{"compound": "Li2SmSbSe4", "space_group": "P2/m, No. 10", "method": "r²SCAN shifted to the HSE06 gap", "long-wavelength refractive index": 3.03, "ε_inf": 9.19, "optical constant n at 589 nm": 3.62, "long-wavelength Δn": 0.192, "birefringence Δn at 589 nm": 0.399, "lowest photon energy with direct absorption coefficient α_dir ≥ 1 μm⁻¹ [eV]": 2.18}